Calculated properties

trigonal Ag₃CaLi₂ (space group P3̄m1) was studied in DFT-r2SCAN, where its density of states within about 0.4 eV of the Fermi level equals 0.356 states/eV per atom.

A neutral Pt vacancy in YPtGa3 (space group I-4m2) (25-atom cell) was studied in DFT-PBE, where its density of states within about 0.4 eV of the Fermi level equals 0.394 states/eV per atom.

Ga at the Ge position (GaGe) in orthorhombic Pt₂GeSi (space group Pmn2₁) (Ga doping level: 12.5%) was studied in DFT-PBEsol, where its density of states within about 0.4 eV of the Fermi level equals 0.250 states/eV per atom.

Neutral W on the Te site (WTe) (site 5 of 6) in a sheet of Mo₃WSe₂Te₆ (24 atoms/cell) was studied in DFT-r2SCAN, where its density of states within about 0.4 eV of the Fermi level equals 0.263 states/eV per atom.